formula; system; method; remark; result
amorphous oxide of In and Zn in the atomic ratio 1:5; Zn atom (bonded to 4 O at 1.90 to 2.04 Å), defect-free quenched configuration #6; HSE06 on r2SCAN geometries; "such values missed their lab check; a learned potential made the glass"; ⁶⁷Zn NMR quadrupolar coupling parameter C_Q 19.9 MHz
amorphous oxide of In and Zn in the atomic ratio 1:2; "Zn atom (bonded to 4 O; 3.07 Å from the defect) at interstitial H (charge -1; as a hydroxyl; nearest metals Zn at 2.7 Å, In at 2.7 Å, Zn at 2.8 Å, Zn at 3.1 Å and Zn at 3.1 Å)"; LAK on r2SCAN geometries; "such values missed their lab check; a learned potential made the glass; it may ionize in a larger cell; metals trap two of the electrons, and in HSE06 such forms are almost never as stable as charge +1; includes a lasting rearrangement of the glass"; ⁶⁷Zn NMR quadrupolar coupling parameter C_Q -27.8 MHz
amorphous Ga-Zn oxide (Ga:Zn = 1:5); "Zn atom (bonded to 4 O; 2.57 Å from the defect) at interstitial H (charge -1; as a hydroxyl; nearest metals Zn at 2.3 Å, Zn at 2.3 Å, Zn at 2.4 Å, Zn at 2.6 Å and Zn at 2.9 Å)"; r2SCAN meta-GGA; "such values missed their lab check; a learned potential made the glass; it may ionize in a larger cell; metals trap two of the electrons, and in HSE06 such forms are almost never as stable as charge +1; includes a lasting rearrangement of the glass"; "⁶⁷Zn NMR quadrupolar coupling parameter C_Q 11.4 MHz; quadrupole asymmetry parameter η 0.66"
amorphous Ga-Zn oxide (Ga:Zn = 1:2); "Zn atom (bonded to 4 O; 3.38 Å from the defect) (the lower in coupling of 2 such) at an O vacancy holding one H (charge +1; as H on metal; the missing O was bonded to 1 Ga and 2 Zn; nearest metals Ga at 1.8 Å, Zn at 1.9 Å, Zn at 2.4 Å, Zn at 3.3 Å and Zn at 3.4 Å)"; HSE06 on r2SCAN geometries; "such values missed their lab check; a learned potential made the glass"; ⁶⁷Zn NMR quadrupolar coupling parameter C_Q -17.2 MHz
amorphous In-Ga-Zn oxide (In:Ga:Zn = 2:1:3); Zn atom (bonded to 4 O at 1.94 to 2.02 Å), defect-free, quenched sample 3; r2SCAN meta-GGA; "such values missed their lab check; a learned potential made the glass"; "⁶⁷Zn NMR quadrupolar coupling parameter C_Q 21.0 MHz; quadrupole asymmetry parameter η 0.54"
amorphous Ga-Zn oxide (Ga:Zn = 1:1); "Zn atom (bonded to 4 O; 3.73 Å from the defect) at an O vacancy with one H 2.2 Å away (charge -1; as H on metal; the missing O was bonded to 2 Ga and 2 Zn; the metals nearest to the vacant site are Ga at 1.4 Å, Ga at 1.6 Å, Zn at 2.1 Å, Zn at 2.6 Å and Zn at 2.7 Å)"; r2SCAN meta-GGA; "such values missed their lab check; a learned potential made the glass; metals trap two of the electrons"; "⁶⁷Zn NMR quadrupolar coupling parameter C_Q -23.0 MHz; quadrupole asymmetry parameter η 0.73"
amorphous In-Zn oxide (In:Zn = 1:3); "Zn atom (bonded to 4 O; 2.67 Å from the defect) at an O vacancy (charge +2; the missing O was bonded to 1 In and 3 Zn; nearest metals Zn at 2.4 Å, In at 2.4 Å, Zn at 2.5 Å, Zn at 2.7 Å and Zn at 2.9 Å)"; HSE06 on r2SCAN geometries; "such values missed their lab check; a learned potential made the glass"; ⁶⁷Zn NMR quadrupolar coupling parameter C_Q 24.6 MHz